First-principles data

[HSE06] near-interface O vacancy with incorporated NH in model 2 of the a-SiO2/a-InGaZnO4 stack, depth in a-SiO2 = 1.7 Å, relative to interface 1 (remark: one site in one model; not checked against measurements): NH-radical binding energy (bound if >0), q = 0 before and after binding = 6.85 eV, binding energy with respect to the gas-phase NH radical (positive when bound) for E_F at the conduction band edge of amorphous InGaZnO4 = 6.85 eV